| compound | case | method | remark | electronic reaction energy ΔEr [eV] | free energy of reaction, ΔGr, at 200 °C and a partial pressure of 1 bar for each gas [eV] | free energy of reaction, ΔGr, at 300 °C and a partial pressure of 1 bar for each gas [eV] | free energy of reaction, ΔGr, at 400 °C and a partial pressure of 1 bar for each gas [eV] |
|---|---|---|---|---|---|---|---|
| the reaction 3 Zr(CH3O)(MeCp)2(CH3)(g) + 2 SiCl4(g) → ZrSi2(s) + 2 ZrCl4(g) + 6 cyclo[C(CH2)CHCHCHCH](g) + 3/2 C2H2(g) + 3 CO(g) + 21/2 H2(g) | - | r²SCAN+rVV10//rev-vdW-DF2 | this method missed its lab check, putting depositions too far uphill | 24.11 | 9.30 | 6.79 | 4.26 |
| reaction MoCp(CO)2(NO)(g) + 29/10 CH3OH(g) → Mo(s) + 4/5 CpH(g) + 59/10 HCHO(g) + 1/2 N2(g) | - | RPBE//rev-vdW-DF2 | this method missed its lab check, putting depositions too far uphill | 3.76 | 0.92 | 0.44 | -0.04 |
| reaction 1/2 [Cu(Me-amd)]2(g) + Zn(C2H5)2(g) → Cu(s) + Zn(Me-amd)(C2H5)(g) + 1/2 C2H4(g) + 1/2 C2H6(g) | Me-amd: N,N'-dimethylacetamidinate | RPBE//rev-vdW-DF2 | this method missed its lab check, putting depositions too far uphill | -0.72 | -1.20 | -1.30 | -1.39 |